a-InGaZnO4 model prepared by cooling at 270 K/ps, Ga atom (bonded to 4 O; 3.77 Å from the defect) at an O vacancy (charge 0; the missing O was bonded to 2 In and 1 Ga; nearest metals Ga at 1.7 Å, In at 2.0 Å, In at 2.5 Å, Zn at 2.9 Å and In at 3.0 Å) | r2SCAN (remark: such values missed their lab check; a learned potential made the glass) | ⁷¹Ga quadrupole coupling C_Q (eQV_zz/h): 14.8 MHz | quadrupolar asymmetry parameter η_Q: 0.75